At the PBEsol level, Li4PH [I41/a] shows a density of 1.185 g/cm³, a mean distance to the nearest neighbour of 1.971 Å, a lattice constant a of 5.270 Å, a lattice constant c of 12.06 Å and a mean distance from P to its 8 nearest neighbours of 2.465 Å.
At the PBEsol level, intermetallic Mn2Fe5Co [C2/m] shows a density of 8.619 g/cm³, a mean distance to the nearest neighbour of 2.396 Å, a lattice constant a of 5.590 Å, a lattice constant b of 7.893 Å, a lattice constant c of 4.792 Å and a β of the conventional cell of 125.3 °.
According to PBE, the barium titanium niobium oxide Ba3TiNb2O9 [P-3m1] has a density of 6.345 g/cm³, a mean distance to the nearest neighbour of 2.212 Å, a lattice constant a of 5.797 Å, a lattice constant c of 7.100 Å, a mean distance from Ti to its 6 nearest neighbours of 2.047 Å and a mean distance from Nb to its 6 nearest neighbours of 2.051 Å.
At the PBE level, intermetallic NaCd2Ga [F-43m] shows a density of 5.897 g/cm³, a mean distance to the nearest neighbour of 3.074 Å, a lattice constant a of 7.098 Å, a mean distance from Cd to its 8 nearest neighbours of 3.074 Å and a mean distance from Ga to its 8 nearest neighbours of 3.074 Å.
At the PBEsol level, GeSi6Sn5 [P31m] shows a density of 4.468 g/cm³, a mean distance to the nearest neighbour of 2.511 Å, a lattice constant a of 7.219 Å, a lattice constant c of 6.874 Å, a mean distance from Sn to its 4 nearest neighbours of 2.591 Å and a mean distance from Ge to its 4 nearest neighbours of 2.419 Å.
According to PBEsol, KLiNbO6Ta [F-43m] has a density of 5.565 g/cm³, a mean distance to the nearest neighbour of 2.142 Å, a lattice constant a of 7.918 Å, a mean distance from K to its 12 nearest neighbours of 2.799 Å and a mean distance from Li to its 12 nearest neighbours of 2.799 Å.
According to PBEsol, ordered Na0.75Li0.25H [Pm-3m] has a density of 1.339 g/cm³, a mean distance to the nearest neighbour of 2.314 Å, a lattice constant a of 4.628 Å, a mean distance from Na to its 6 nearest neighbours of 2.314 Å and a mean distance from Li to its 6 nearest neighbours of 2.314 Å.
At the PBE+D3(BJ) level, Al3B3N3PSb2 [P-62m] shows a density of 3.908 g/cm³, a mean distance to the nearest neighbour of 1.891 Å, a lattice constant a of 5.806 Å, a lattice constant c of 6.259 Å, a mean distance from P to its 3 nearest neighbours of 1.757 Å and a mean distance from Sb to its 3 nearest neighbours of 2.030 Å.